Computed values

r2SCAN on r2SCAN+rVV10 geometries run on dried a-SiO2 slab with a free OH coverage of 1.4 nm⁻² and strained Si exposed at the surface, C atom (bonded to 2 C and Si) of intact adsorbed SiPh(OMe)3, adsorbed at an areal density of 0.69/nm² (remark: one small patch, and a learned potential made the glass; the surface is metastable, as it has a lower form; at best metastable, as a reacted form is lower) finished: ground-state Bader charge of C = -0.77 e, Bader atomic charge q(C) in the core-hole final state, hole charge counted = -1.52 e, number of electrons gained by the adsorbate on core-hole formation from Bader analysis, which overestimates the charge transfer = 0.06
r2SCAN on r2SCAN+rVV10 geometries run on hydroxylated hexagonal La2O3(0001), with 10.0 OH per nm², C atom (in C2H6In; bonded to 3 H and In; one of 2 alike) of the adsorbed product of the step O-H* + InMe3 → O-InMe2* + CH4, coverage 0.83 per nm² (remark: one of several forms of this termination; the surface is metastable, as it has a lower form; the product may have lower forms; a little less sure, as it converged slowly) finished: Bader atomic charge q(C) in the core-hole final state, hole charge counted = -1.20 e, number of electrons gained by the adsorbate on core-hole formation from Bader analysis, which overestimates the charge transfer = 0.17
r²SCAN run on ditantalum nitride (#162), interstitial C (C_i) diffusion, ground state C on a N site with the N kicked out, highest saddle point for in-plane migration in (001), C coordinated by 4 Ta finished: QTAIM atomic charge q(C) = -1.63 e, C Bader volume = 11.1 Å^3
r²SCAN run on zinc-blende indium phosphide (#216), complex formed by P-site C and P-site C, charge +2, atom: C with 1 C at 1.26 Å and 1 In at 2.32 Å, part of the defect (remark: leaves out electrons in basins with no nucleus) finished: ground-state Bader charge of C = -0.25 e
r2SCAN on r2SCAN+rVV10 geometries run on pristine GaAs (110) facet, C atom (bonded to 3 H and C; 2.7 Å above the adsorbate-free surface's top heavy atom) of intact adsorbed AlEt3, adsorbed at an areal density of 0.74/nm² (remark: partly dissociated, with a bond stretched by over 18%) finished: ground-state Bader charge of C = 0.05 e, Bader atomic charge q(C) in the core-hole final state, hole charge counted = -1.11 e, number of electrons gained by the adsorbate on core-hole formation from Bader analysis, which overestimates the charge transfer = 0.21
r2SCAN on r2SCAN+rVV10 geometries run on AlN(10-10) with one NH2 adsorbed at each top-layer Al site and one H at each top-layer N site, C atom (in C5H7O2, which has no bond to the surface; bonded to H and 2 C) of reacted acetylacetone (enol) (split into C5H7O2 (with no bond to the surface) and H (on N)), adsorbed at an areal density of 1.08/nm² (remark: other products may be lower) finished: ground-state Bader charge of C = 0.04 e, Bader atomic charge q(C) in the core-hole final state, hole charge counted = -1.24 e, number of electrons gained by the adsorbate on core-hole formation from Bader analysis, which overestimates the charge transfer = 0.10
r²SCAN run on diamond-cubic germanium, complex formed by Bi at a substitutional site and C at a substitutional site, at the measured lattice, charge -1, atom: C with 3 Ge at 1.98 to 2.00 Å, part of the defect finished: ground-state Bader charge of C = -1.24 e
r²SCAN run on 4H-silicon carbide, complex formed by Si-site Ti and an interstitial F atom, 4H polytype, +1 charge state, Si site with 4 C neighbors at 1.88–1.89 Å finished: average Bader charge of 3 C atoms 3.6 Å from the defect center = -2.72 e, Bader charge on a single Si atom at 5.0 Å from the defect centre = 2.72 e
r2SCAN on r2SCAN+rVV10 geometries run on structurally distorted (100)-oriented cubic TaN with a bare surface, C atom (bonded to H and 2 C, and to Ta of the surface) of intact adsorbed Pt(MeCp)Me3, adsorbed at an areal density of 0.65/nm² (remark: the thin slab distorts; the surface is metastable, as it has a lower form; partly dissociated, with a bond stretched by over 18%) finished: ground-state Bader charge of C = -0.23 e, Bader atomic charge q(C) in the core-hole final state, hole charge counted = -1.24 e, number of electrons gained by the adsorbate on core-hole formation from Bader analysis, which overestimates the charge transfer = 0.54
r2SCAN on r2SCAN+rVV10 geometries run on hydroxylated anatase TiO2(001), with 4.7 terminal OH per nm², C atom (in C4H8O; bonded to H, O and C, and to O of the surface) of reacted butanal (turned into C4H9O2 (with OH from the slab, on Ti)), coverage 0.78 per nm² (remark: the real surface's full reconstruction is left out; other products may be lower) finished: ground-state Bader charge of C = 1.02 e, Bader atomic charge q(C) in the core-hole final state, hole charge counted = -0.05 e, number of electrons gained by the adsorbate on core-hole formation from Bader analysis, which overestimates the charge transfer = 0.69